With r²SCAN+rVV10 on rescaled r²SCAN geometries, we obtain for the Oᵢ defect in hafnium metal [P6₃/mmc] (1 bar O₂ atmosphere, in the absence of compound formation) (remark: the same calculation in r2SCAN missed its lab check on heats of solution; beyond the dilute limit, so only a formal value) a log₁₀ solubility of O (O/host atomic ratio) at 100 °C of 78.2, a log₁₀ solubility of O (O/host atomic ratio) at 400 °C of 41.3 and a log₁₀ solubility of O (O/host atomic ratio) at 800 °C of 24.3.
Calculations on the removal of one surface atom as InF3(g) on initially bare InP(110), after adsorbing 2.0 HF per nm² (1.47 nm² cell) with RPBE//r²SCAN+rVV10 (remark: not checked against measurements; a rebuilt layer, which a real surface needn't reach; an upper bound) yield a minimum removal energy over the sites sampled, any ligands coming from the surface of 2.98 eV.
Calculations on the gas-phase reaction Ga(NEtMe)3 → Ga(NHMe)(NEtMe)2 + C2H4 with ωB97M-V//PBE0-D3(BJ) (remark: not checked against measurements) yield a ΔH‡ (298 K), one step of 269.6 kJ/mol, a Gibbs activation energy of the one-step reaction at 298 K and 1 bar of 269 kJ/mol, a Gibbs activation energy of the one-step reaction at 500 K and 1 bar of 270 kJ/mol and a Gibbs activation energy of the one-step reaction at 700 K and 1 bar of 271 kJ/mol.
With rev-vdW-DF2, we obtain for the decomposition of surface-bound HCOOH to surface-bound COOH and hydrogen adatom on Mo(110) (remark: this method missed its lab check) an activation energy from the adsorbed reactant of 0.42 eV and an ETS − E(gas-phase reactant) of -1.27 eV.
Calculations on a surface Ir atom (bonded to H and 9 Ir, and to Al of the adsorbate; 0.1 Å above the adsorbate-free surface's top heavy atom; one of 3 alike) beside reacted AlH3(NMe3) (split into C3H9AlN (on Ir) and 3 × H (on Ir)) on bare Ir(111) surface (adsorption density 0.98 nm⁻²) with r²SCAN ΔSCF on r²SCAN+rVV10 geometries (remark: its lab check passed, but had no case like this; other products may be lower) yield an Ir 4f7/2 binding energy (referenced to the Fermi level, calibrated to one measured line) of 60.72 eV, an Ir 4f7/2 binding energy shift relative to the substrate peak of -0.09 eV, an Ir 4f7/2 CLS in the initial-state approximation, relative to the substrate peak of -0.32 eV and a final-state contribution to the Ir 4f7/2 core-level shift relative to the substrate peak of 0.23 eV.
With RPBE on rescaled r²SCAN geometries, we obtain for a free-standing 2.35 nm thick (0001) film of Ru [P63/mmc] (11 atomic layers) (remark: not checked against measurements) an excess energy with respect to bulk at 0 K of 0.177 eV per atom and an excess energy normalized by the nominal surface area at 0 K of 2.40 J/m².
Calculations on the electron-impact fragmentation of W(CO)₂(PH₃) gas into the anion W(CO)₂⁻ and the cation PH₃⁺ with B2GP-PLYP-D3(BJ)//ωB97X-D3(BJ) (remark: not checked against measurements) yield a thermochemical threshold Eth(0 K) of 10.37 eV.
With DFT-r2SCAN, we obtain for antipolar orthorhombic (Pbca) HfO2 (clamped to the polar phase's (101) plane at -2% biaxial strain, in its own lowest orientation) (remark: not checked against measurements) a pseudocubic lattice parameter, shortest axis of 4.929 Å, an intermediate pseudocubic lattice constant of 5.050 Å and a long-axis lattice parameter of the pseudocubic cell of 5.224 Å.
Calculations on substitutional Al at the In site with added H near the interface between amorphous Al₂O₃ and bixbyite In₂O₃(001) (in bixbyite In₂O₃, 3.7 Å from interface 1) with HISS (remark: one site in one model; not checked against measurements) yield a ΔE_pass (vs. molecular H₂, EF at bixbyite In₂O₃ midgap, negative if exothermic) of -1.78 eV.
With HSE06 on r²SCAN geometries, we obtain for an In atom (bonded to 6 O; 3.40 Å from the defect) at interstitial H (charge +1; as a hydroxyl; nearest metals Ga at 2.5 Å, Zn at 2.7 Å, In at 2.9 Å, Ga at 3.0 Å and In at 3.0 Å) in amorphous InGaZnO4 of low density (5.24 g/cm³) (remark: such values missed their lab check, which had only other elements; a learned potential made the glass) a ¹¹⁵In C_Q of 332 MHz.
Calculations on an In atom (bonded to 5 O; to 4 O without the defect; 3.89 Å from the defect) at an O vacancy holding two H (charge +2; as one H on metal and a hydroxyl; the missing O was bonded to 4 In; nearest metals In at 2.1 Å, In at 2.2 Å, In at 2.3 Å, In at 2.7 Å and In at 3.6 Å) in non-crystalline In–Ga–Zn oxide with [In]:[Ga]:[Zn] = 4:1:1 with DFT-r2SCAN (remark: such values missed their lab check, which had only other elements; a learned potential made the glass; includes a lasting rearrangement of the glass) yield a ¹¹⁵In C_Q of 139 MHz and an asymmetry parameter η of the electric field gradient tensor of 0.46.
With PBE0-D3(BJ)//ωB97X-D3(BJ), we obtain for the gas-phase dissociative ionization e⁻ + Si(vinyl)F → Si(vinyl)⁺ + F + 2 e⁻ (remark: not checked against measurements) a thermochemical threshold Eth(0 K) of 12.91 eV.
With DFT-HSE06, we obtain for N occupying the oxygen site in amorphous 1:3:2 In-Ga-Zn oxide (4-site average, defect anion coordination 2 Ga + 1 Zn, EF = EC, chemical potentials from ½N₂ and ½O₂) (remark: a learned potential made the glass; not checked against measurements, and a related check on crystals missed; a single hole may be bound too weakly) an energy required to form the defect in charge state 0 of 4.63 eV.
Calculations on the reaction Ta(N(CH3)2)5(NH2)* → Ta(N(CH3)2)5* + NH2* on N-terminated ε-TaN(10-11) with RPBE//rev-vdW-DF2 (remark: this method puts whole depositions too far uphill) yield a surface reaction energy ΔE, each adsorbate in its own cell of -1.48 eV.
Calculations on a surface N atom (bonded to 3 H and Si; donating an H bond to N, donating 2 H bonds to O; level with the adsorbate-free surface's top heavy atom) beside reacted acetylacetone (enol) (split into C5H7O2 (with no bond to the surface) and H (on N)) on (0001) face of beta-Si₃N₄ bearing 6.0 NH₂ and 6.0 NH species per square nanometre (adsorption density 0.67 nm⁻²) with r²SCAN ΔSCF on r²SCAN+rVV10 geometries (remark: its lab check passed, but had no case like this; other products may be lower) yield a N 1s binding energy (referenced to the vacuum level of the adsorbate-free surface, calibrated to one measured line) of 403.69 eV, a N 1s binding energy shift relative to the substrate peak of 3.27 eV, a N 1s CLS in the initial-state approximation, relative to the substrate peak of 2.27 eV and a final-state contribution to the N 1s core-level shift relative to the substrate peak of 1.00 eV.
With HISS, we obtain for interstitial O in amorphous In-Zn oxide (In:Zn = 5:1) (at a site where it rests at charge 0 as a peroxide ion, with O bonded to In at 2.11 Å, In at 2.27 Å, and O bonded to Zn at 2.15 Å, In at 2.23 Å, In at 2.23 Å, Fermi level at the conduction band minimum, against ½O2) (remark: a learned potential made the glass; not checked against measurements, and a related check on crystals missed; one site in one model) an energy required to form the defect in charge state 0 of 0.21 eV and an energy required to form the defect in charge state -2 of -1.17 eV.
With PBEsol + Landauer transport, we obtain for the C54 TiSi₂ (101) twin boundary (with a the shortest axis and c the longest) (remark: the same calculation in r2SCAN missed its lab check on pure metals' clean boundaries) an area-normalized resistance of 0.942 fΩ m², a mean electron reflectance of 37.7 % and a Landauer conductance per unit area of 0.4002 ×10¹⁵ S/m².
Calculations on (tert-butyl)phosphine adsorbed on SiOCH, modeled as methylated amorphous SiO₂ with 2.8 Si-CH₃ and 1.4 OH per nm² (1.45 nm² supercell) with r²SCAN+rVV10 (remark: one patch of a glass that a learned potential made; the slab may have a lower form) yield a supercell dipole moment change due to adsorption, positive when the positive end points to the vacuum of 0.14 e Å, a ZPE correction to the adsorption energy of 0.04 eV and a harmonic adsorption entropy at 250 °C and 1 bar of -162 J/(mol K).
With HSE06 on r²SCAN geometries (VASP), we obtain for interstitial Li at the stacking fault (4,1) on (0001) in SiC [P63mc] (4H polytype, Zhdanov numbers counted towards the Si face, charge +1) (remark: not checked against measurements; uncertain by about 0.005 eV from the potential step across the fault) an energy of segregation from the guest's lower-energy side of the polar fault to its preferred site within or next to the fault (negative when bound) of 0.009 eV.
Calculations on the B interstitial at the coincidence-lattice interface between Al₃Sc(111) and Ti-terminated TiN(111) (1 solute per 0.87 nm², 1:4 surface unit cell match, twist angle 0°, TiN strain -3.4% and -3.4%) with DFT-r2SCAN (remark: not checked against measurements; an idealized interface, with no sites tried inside the TiN; the conductor would break within itself first) yield an E_seg^FS, interstitial solute from bulk Al₃Sc to the Al₃Sc fracture surface (negative = bound) of -1.03 eV.
Calculations on the reaction Si-C + NH3 → Si-NH2 + H-C of one molecule with one Si-C bond in a-SiBCN (8 at.% H, Si₂₈B₂₄N₅₄C₈H₁₀ supercell) (one bond chosen as representative, 1.81 Å long, coordination 2 N + 2 C at the attacked Si and 2 B + 2 Si at the leaving C, angles to the bond at that C 81°, 104°, 132°) with rev-vdW-DF2 on r²SCAN+rVV10 geometries (remark: barely checked against measurements; the glass is a bond-switching model; other bonds change too; this glass's gap and easiest reactions may be those of defects; probably about 0.2 eV too low, to judge by coupled cluster on molecules; the attacked bond doesn't fully break) yield an ETS (vs. free gas + empty glass) of 3.12 eV and an activation energy relative to the molecule's lowest-energy state next to the bond of 3.82 eV.
With CCSD(T)//ωB97X-D3(BJ), we obtain for the gas-phase ion-pair formation e⁻ + HOCH2CH2OH → CH2OH⁺ + CH2OH⁻ + e⁻ (parent molecule: ethylene glycol) (remark: not checked against measurements) a thermochemical threshold Eth(0 K) of 11.31 eV.
Calculations on NiI₂ on Ni(111) with detailed balance with unit sticking on r²SCAN+rVV10//rev-vdW-DF2 (remark: the same calculation in rev-vdW-DF2 missed its lab check on binding energies) yield a log10 of the thermal desorption rate constant k_des in s⁻¹ at 200 °C of -26.6, a log10 of the thermal desorption rate constant k_des in s⁻¹ at 300 °C of -19.0 and a log10 of the thermal desorption rate constant k_des in s⁻¹ at 400 °C of -13.6.
Calculations on the Si_N defect in anosovite-type tritantalum pentanitride (site 8f (4 Ta, ⟨d⟩ = 2.12 Å), chemical potentials of the pure elements) with r²SCAN with HSE06 band edges (remark: a lower state may be missing; an unsure finite-size correction; not checked against measurements) yield a ΔHf (EF = E_VBM + Eg/2) of -0.40 eV and a lowest-formation-energy charge state at midgap of 7 e.